{"formula": "clean RuAl(110)", "case": "surface Al atom (bonded to 6 Ru and 3 Al, and to 2 Si of the adsorbate; level with the adsorbate-free surface's top heavy atom) beside reacted trisilylamine (split into H4NSi3 (on Al and Ru) and 5 × H (on Ru)), at a coverage of 1.00/nm²", "xc": "r2SCAN+rVV10", "remark": "other products may be lower", "shortest bond length Al-Ru [Å]": 2.47, "longest bond length Al-Ru [Å]": 2.66, "shortest bond length Al-Al [Å]": 2.83, "longest bond length Al-Al [Å]": 2.93, "shortest bond length Al-Si (to the adsorbate) [Å]": 2.55, "longest bond length Al-Si (to the adsorbate) [Å]": 2.68}